Q: What does r2SCAN meta-GGA give for trigonal Mg2In2Se3Te2 in #164?
A: The CBM effective mass is 0.29 m0.

Task: estimate the WC result for tetragonal Cs2HfClBr5 in #107.
Answer: computed minimum vertical band gap 3.153 eV

Task: estimate the r2SCAN meta-GGA result for In4AlN5 in Cm (-1% biaxial strain in the (001) plane).
Answer: E_strain 2.083 meV atom⁻¹ and average in-plane stress (tensile positive) -2.179 GPa

Q: What does rev-vdW-DF2 give for monoclinic TaMn2S6 in #12 (collinear AFM, moments changing sign from one (010) plane to the next)?
A: The V/N is 18 Å³ per atom.

Task: estimate the MACE-MPA-0 (machine-learned potential) result for Mg4IrPdIn2 in P-6m2.
Answer: V/N 20 Å³ per atom

Task: estimate the HSE06+BSE result for triclinic CdBiAsO5 in #2.
Answer: electron–hole binding energy of the lowest direct excitonic state 0.529 eV and index of refraction n at a wavelength of 589 nm accounting for electron-hole attraction 2.235

As measured, Ni3N2 (phase not stated) has a density of 7.52 g/cm³.
Task: estimate the GGA-PBEsol result for rhombohedral Ni3N2 in #167.
Answer: density 7.474 g/cc, average nearest-neighbor distance 1.942 Å, a 5.050 Å, lattice constant c 12.32 Å and avg. NN distance at the Ni site (4 neighbors) 1.968 Å

Q: What does rev-vdW-DF2 give for MgTi2C in R3m?
A: The N(E) within ~0.2 eV of E_F is 0.727 states/eV per atom and the avg. Fermi velocity v_F is 2.596 10⁵ m/s.

Q: What does r2SCAN meta-GGA give for monoclinic NbVO5 in #9?
A: The hole eff. mass (directional harmonic avg.) is 2.603 m0.

Q: What does GGA-PBEsol give for LiCu2SbS4 in I-42m?
A: The V/N is 20 Å³ per atom.

Q: What does GGA-PBEsol give for trigonal SnPb2STe2 in #164 (remark: doubtful: the gap is so narrow that the bands may be inverted)?
A: The CBM effective mass is 0.12 m0.

Task: estimate the GGA-PBEsol result for orthorhombic FePdB2 in #74 (collinear AFM, moments changing sign from one (010) plane to the next).
Answer: magnetic moment 0.0 μB/atom

Task: estimate the PET-OMat-S (machine-learned potential) result for Li8In in I4/mmm (remark: doubtful: it relaxed to a cell whose proportions differ from the given one's by over 8%; without LO-TO splitting).
Answer: highest phonon wavenumber at q = 0 (without LO–TO splitting) 328 cm^-1

Q: What does PET-OMat-S (machine-learned potential) give for tetragonal Ru12Al2Ge in #87?
A: The shear modulus (VRH average) is 85.20 GPa, the VRH Young's modulus is 229.5 GPa, the elastic stiffness coefficient c11 is 340.5 GPa, the elastic stiffness coefficient c12 is 214.0 GPa, the elastic stiffness coefficient c13 is 196.9 GPa and the elastic stiffness coefficient c33 is 354.1 GPa.

Q: What does SevenNet-l3i5 (machine-learned potential) give for tetragonal LaSb2O4Cl in #123?
A: The shear modulus (VRH average) is 18.92 GPa, the VRH Young's modulus is 51.69 GPa, the elastic stiffness coefficient c11 is 152.5 GPa, the elastic stiffness coefficient c12 is 70.87 GPa, the elastic stiffness coefficient c13 is 25.73 GPa and the elastic stiffness coefficient c33 is 78.95 GPa.

Q: What does r2SCAN meta-GGA give for tetragonal TbMnSb2 in #129 ((001)-plane biaxial strain: +1.2%)?
A: The magnetic moment is 1.5 μB/atom.